## InGaZnO4 (amorphous, low density, 5.24 g/cm³), Ga atom (bonded to 4 O; 3.37 Å from the defect) at an O vacancy (charge 0; the missing O was bonded to 2 In and 2 Zn; nearest metals In at 1.7 Å, Zn at 1.9 Å, In at 2.1 Å, Zn at 2.1 Å and Ga at 3.4 Å)
r2SCAN meta-GGA results
remark: such values missed their lab check; a learned potential made the glass
quadrupole coupling C_Q of ⁷¹Ga: 23.5 MHz
field-gradient asymmetry η: 0.13

## amorphous InGaZnO_x (In/Ga/Zn molar ratio 2/2/1), Ga atom (bonded to 4 O; 2.90 Å from the defect) at interstitial H (charge -1; as a hydroxyl; nearest metals Zn at 2.4 Å, In at 2.7 Å, In at 2.8 Å, Ga at 2.9 Å and In at 3.1 Å)
LAK on r2SCAN geometries results
remark: such values missed their lab check; a learned potential made the glass; metals trap two of the electrons, and in HSE06 such forms are almost never as stable as charge +1
quadrupole coupling C_Q of ⁷¹Ga: 25.2 MHz